DFT results

Formula  Space group  System  Method  Result
BePtS2  P4_2/mmc  carriers: both  full matrix elements in PBEsol, on HSE06's bands  electron mobility from full matrix elements 700 cm²/(V s); hole mobility from full matrix elements 200 cm²/(V s)
ZnGa2SiAs4  I-42m  carriers: electrons  full matrix elements in PBEsol, on HSE06's bands  electron mobility from full matrix elements 2300 cm²/(V s)
zinc-blende AlAs  -  carriers: electrons  full matrix elements in PBEsol, on HSE06's bands  electron mobility from full matrix elements 540 cm²/(V s)
Ba2AuBi  Fm-3m  carriers: electrons  full matrix elements in PBEsol, on HSE06's bands  electron mobility from full matrix elements 580 cm²/(V s)
Si2BP  I-42d  -  full matrix elements in PBEsol, on HSE06's bands  electron mobility from full matrix elements 1000 cm²/(V s)
NaHoSe2  R-3m  carriers: electrons  full matrix elements in PBEsol, on HSE06's bands  electron mobility from full matrix elements 51 cm²/(V s)
LiAlC  Pnma  carriers: electrons  full matrix elements in PBEsol, on HSE06's bands  electron mobility from full matrix elements 1000 cm²/(V s)
TlYSe2  R-3m  carriers: electrons  full matrix elements in PBEsol, on HSE06's bands  electron mobility from full matrix elements 12 cm²/(V s)
BaBi2O6  P-31m  -  full matrix elements in PBEsol, on HSE06's bands  electron mobility from full matrix elements 50 cm²/(V s)
Zn4SiO6  I-4  carriers: electrons  full matrix elements in PBEsol, on HSE06's bands  electron mobility from full matrix elements 120 cm²/(V s)
B2AsP  I-42d  carriers: electrons  full matrix elements in PBEsol, on HSE06's bands  electron mobility from full matrix elements 2100 cm²/(V s)
B8 BaO  -  carriers: electrons  full matrix elements in PBEsol, on HSE06's bands  electron mobility from full matrix elements 37 cm²/(V s)